* spinel sodium tungstate: r2SCAN Na-projected ⟨ω_ph⟩ 200 cm^-1, W-projected ⟨ω_ph⟩ 193 cm^-1, O-projected ⟨ω_ph⟩ 455 cm^-1
* LiHSO4 (lithium hydrogen sulfate) (space group P2_1/c): r2SCAN+rVV10 Li-projected ⟨ω_ph⟩ 396 cm^-1, H-projected ⟨ω_ph⟩ 1623 cm^-1, S-projected ⟨ω_ph⟩ 684 cm^-1, O-projected ⟨ω_ph⟩ 510 cm^-1
* α-arsenic telluride (space group C2/m): r2SCAN+rVV10 As-projected ⟨ω_ph⟩ 128 cm^-1, Te-projected ⟨ω_ph⟩ 95 cm^-1
* Ag2PdPt3S8 (space group P2/m): r2SCAN ⟨ω_ph⟩ 222 cm^-1, θ_D (from mean phonon frequency) 426 K, largest phonon band gap 12 cm^-1, ZPE 41.3 meV atom⁻¹, specific heat capacity at constant volume c_V (T = 298 K) 0.268 J g⁻¹ K⁻¹
* BaPdIrO6 (space group P312): r2SCAN Ba-projected ⟨ω_ph⟩ 90 cm^-1, Pd-projected ⟨ω_ph⟩ 255 cm^-1, Ir-projected ⟨ω_ph⟩ 193 cm^-1, O-projected ⟨ω_ph⟩ 444 cm^-1
* Zr6FeTe2 (space group P-62m): r2SCAN Zr-projected ⟨ω_ph⟩ 147 cm^-1, Fe-projected ⟨ω_ph⟩ 165 cm^-1, Te-projected ⟨ω_ph⟩ 141 cm^-1
* Ba2PtTiO6 (space group Fm-3m): r2SCAN Ba-projected ⟨ω_ph⟩ 121 cm^-1, Pt-projected ⟨ω_ph⟩ 195 cm^-1, Ti-projected ⟨ω_ph⟩ 278 cm^-1, O-projected ⟨ω_ph⟩ 399 cm^-1
* half-Heusler hafnium nickel tin: r2SCAN Hf-projected ⟨ω_ph⟩ 126 cm^-1, Ni-projected ⟨ω_ph⟩ 211 cm^-1, Sn-projected ⟨ω_ph⟩ 154 cm^-1
* MgGa2TeO6 (space group C2/c): r2SCAN Mg-projected ⟨ω_ph⟩ 308 cm^-1, Ga-projected ⟨ω_ph⟩ 248 cm^-1, Te-projected ⟨ω_ph⟩ 181 cm^-1, O-projected ⟨ω_ph⟩ 452 cm^-1
* ZnInGaTeSe3 (space group P1): r2SCAN+rVV10 Zn-projected ⟨ω_ph⟩ 142 cm^-1, In-projected ⟨ω_ph⟩ 124 cm^-1, Ga-projected ⟨ω_ph⟩ 173 cm^-1, Te-projected ⟨ω_ph⟩ 113 cm^-1, Se-projected ⟨ω_ph⟩ 148 cm^-1
* In2CrS4 (space group Imma): r2SCAN In-projected ⟨ω_ph⟩ 117 cm^-1, Cr-projected ⟨ω_ph⟩ 178 cm^-1, S-projected ⟨ω_ph⟩ 235 cm^-1
* La2(SO4)3 (lanthanum sulfate) (space group R-3c): r2SCAN La-projected ⟨ω_ph⟩ 134 cm^-1, S-projected ⟨ω_ph⟩ 693 cm^-1, O-projected ⟨ω_ph⟩ 476 cm^-1
* Na3Ca3InP4 (space group P63mc): r2SCAN Na-projected ⟨ω_ph⟩ 153 cm^-1, Ca-projected ⟨ω_ph⟩ 157 cm^-1, In-projected ⟨ω_ph⟩ 131 cm^-1, P-projected ⟨ω_ph⟩ 214 cm^-1
* Bi2Sb2S3 (space group R-3m): r2SCAN+rVV10 ⟨ω_ph⟩ 131 cm^-1, θ_D (from mean phonon frequency) 251 K, largest phonon band gap 0 cm^-1, ZPE 24.4 meV atom⁻¹, specific heat capacity at constant volume c_V (T = 298 K) 0.221 J g⁻¹ K⁻¹
* ZnNiFe4O8 (space group R3m): r2SCAN+U Zn-projected ⟨ω_ph⟩ 184 cm^-1, Ni-projected ⟨ω_ph⟩ 202 cm^-1, Fe-projected ⟨ω_ph⟩ 249 cm^-1, O-projected ⟨ω_ph⟩ 441 cm^-1
* Li3AlMo2O6(AsO4)2 (space group P-1): r2SCAN Li-projected ⟨ω_ph⟩ 267 cm^-1, Al-projected ⟨ω_ph⟩ 409 cm^-1, Mo-projected ⟨ω_ph⟩ 282 cm^-1, As-projected ⟨ω_ph⟩ 334 cm^-1, O-projected ⟨ω_ph⟩ 477 cm^-1
* CsK2Yb(PO4)2 (space group P-3m1): r2SCAN Cs-projected ⟨ω_ph⟩ 67 cm^-1, K-projected ⟨ω_ph⟩ 126 cm^-1, Yb-projected ⟨ω_ph⟩ 140 cm^-1, P-projected ⟨ω_ph⟩ 642 cm^-1, O-projected ⟨ω_ph⟩ 466 cm^-1
* Hf(AsO4)F (space group C2/m): r2SCAN Hf-projected ⟨ω_ph⟩ 160 cm^-1, As-projected ⟨ω_ph⟩ 353 cm^-1, O-projected ⟨ω_ph⟩ 479 cm^-1, F-projected ⟨ω_ph⟩ 318 cm^-1
* LuNbO4 (lutetium niobate) (space group P2/c): r2SCAN Lu-projected ⟨ω_ph⟩ 129 cm^-1, Nb-projected ⟨ω_ph⟩ 265 cm^-1, O-projected ⟨ω_ph⟩ 449 cm^-1
* K4Ru(NO2)6 (potassium hexanitroruthenate(II)) (space group R-3): r2SCAN K-projected ⟨ω_ph⟩ 113 cm^-1, Ru-projected ⟨ω_ph⟩ 236 cm^-1, N-projected ⟨ω_ph⟩ 809 cm^-1, O-projected ⟨ω_ph⟩ 439 cm^-1
* BaIr2O6 (space group P-31m): r2SCAN ⟨ω_ph⟩ 345 cm^-1, θ_D (from mean phonon frequency) 662 K, largest phonon band gap 59 cm^-1, ZPE 64.2 meV atom⁻¹, specific heat capacity at constant volume c_V (T = 298 K) 0.279 J g⁻¹ K⁻¹
* AlB12C2 (space group Cm): r2SCAN Al-projected ⟨ω_ph⟩ 357 cm^-1, B-projected ⟨ω_ph⟩ 710 cm^-1, C-projected ⟨ω_ph⟩ 763 cm^-1
* Ti2Ni2AlSb (space group I-42d): r2SCAN Ti-projected ⟨ω_ph⟩ 234 cm^-1, Ni-projected ⟨ω_ph⟩ 214 cm^-1, Al-projected ⟨ω_ph⟩ 297 cm^-1, Sb-projected ⟨ω_ph⟩ 157 cm^-1
* La4Al2O9 (space group P2_1/c): r2SCAN La-projected ⟨ω_ph⟩ 137 cm^-1, Al-projected ⟨ω_ph⟩ 486 cm^-1, O-projected ⟨ω_ph⟩ 396 cm^-1
* Sm3NiAlS7 (space group P6_3): r2SCAN Sm-projected ⟨ω_ph⟩ 105 cm^-1, Ni-projected ⟨ω_ph⟩ 148 cm^-1, Al-projected ⟨ω_ph⟩ 343 cm^-1, S-projected ⟨ω_ph⟩ 241 cm^-1
* C16H20CaO12P2 (space group P-1): r2SCAN+rVV10 Ca-projected ⟨ω_ph⟩ 225 cm^-1, H-projected ⟨ω_ph⟩ 1661 cm^-1, C-projected ⟨ω_ph⟩ 871 cm^-1, P-projected ⟨ω_ph⟩ 603 cm^-1, O-projected ⟨ω_ph⟩ 475 cm^-1
* RbIn(SeO4)2 (space group R-3): r2SCAN Rb-projected ⟨ω_ph⟩ 65 cm^-1, In-projected ⟨ω_ph⟩ 163 cm^-1, Se-projected ⟨ω_ph⟩ 338 cm^-1, O-projected ⟨ω_ph⟩ 444 cm^-1
* La3VO5(OH)3 (space group P21/m): r2SCAN+U La-projected ⟨ω_ph⟩ 138 cm^-1, V-projected ⟨ω_ph⟩ 367 cm^-1, O-projected ⟨ω_ph⟩ 376 cm^-1, H-projected ⟨ω_ph⟩ 1577 cm^-1
* ordered Cd0.75Zn0.25O (space group P-43m): r2SCAN ⟨ω_ph⟩ 269 cm^-1, θ_D (from mean phonon frequency) 517 K, largest phonon band gap 137 cm^-1, ZPE 50.1 meV atom⁻¹, specific heat capacity at constant volume c_V (T = 298 K) 0.359 J g⁻¹ K⁻¹
* CaCuIrO5 (space group P1): r2SCAN ⟨ω_ph⟩ 339 cm^-1, θ_D (from mean phonon frequency) 651 K, largest phonon band gap 11 cm^-1, ZPE 63.1 meV atom⁻¹, specific heat capacity at constant volume c_V (T = 298 K) 0.414 J g⁻¹ K⁻¹
* BaNbF7 (space group P21/m): r2SCAN Ba-projected ⟨ω_ph⟩ 99 cm^-1, Nb-projected ⟨ω_ph⟩ 292 cm^-1, F-projected ⟨ω_ph⟩ 303 cm^-1
* ZnMn3F8 (space group C222): r2SCAN+U Zn-projected ⟨ω_ph⟩ 185 cm^-1, Mn-projected ⟨ω_ph⟩ 196 cm^-1, F-projected ⟨ω_ph⟩ 271 cm^-1